Computed values

We ran r2SCAN+rVV10 on LaCuOS(101) deposited on SrMg₂Sb₂(0001) and found that its work of separation is 0.94 J/m², its shortest distance across is 2.00 Å and its interface dipole is -0.18 eV.